DFT results

When InGa₂Te₂ (space group R3m, no. 160) is calculated with DFT (LDA), the density of states within about 0.2 eV of the Fermi level is 0.322 states/eV per atom.